{"compound": "monoclinic Ca₂HgCl₆", "space_group": "C2/m", "method": "r²SCAN+rVV10", "main component Vzz of the EFG tensor at Ca [×10²¹ V/m²]": 1.16, "Ca-site field-gradient asymmetry parameter": 0.11, "absolute value of eQV_zz/h at the calcium nucleus [MHz]": 1.15, "highest zero-field quadrupole resonance frequency of the Ca nuclei [MHz]": 0.245}
{"compound": "trigonal LiMgAlF₆", "space_group": "P321", "method": "r2SCAN meta-GGA", "main component Vzz of the EFG tensor at Li [×10²¹ V/m²]": -0.04, "Li-site field-gradient asymmetry parameter": 0.27, "absolute value of eQV_zz/h at the lithium nucleus [MHz]": 0.039, "highest zero-field quadrupole resonance frequency of the Li nuclei [MHz]": 0.020, "main component Vzz of the EFG tensor at Mg [×10²¹ V/m²]": -0.21, "Mg-site field-gradient asymmetry parameter": 0.95}
{"compound": "trigonal LaY₂Sb₃", "space_group": "P3̄m1", "method": "r²SCAN+rVV10", "main component Vzz of the EFG tensor at La [×10²¹ V/m²]": 0.50, "La-site field-gradient asymmetry parameter": 0.00, "absolute value of eQV_zz/h at the lanthanum nucleus [MHz]": 2.49, "highest zero-field quadrupole resonance frequency of the La nuclei [MHz]": 0.533, "main component Vzz of the EFG tensor at Y [×10²¹ V/m²]": -0.08, "Y-site field-gradient asymmetry parameter": 0.00}
{"compound": "monoclinic Pb₃GaCl₇", "space_group": "C2/m", "method": "r²SCAN+rVV10", "main component Vzz of the EFG tensor at Ga [×10²¹ V/m²]": -3.90, "Ga-site field-gradient asymmetry parameter": 0.05, "absolute value of eQV_zz/h at the gallium nucleus [MHz]": 16.1, "highest zero-field quadrupole resonance frequency of the Ga nuclei [MHz]": 8.06}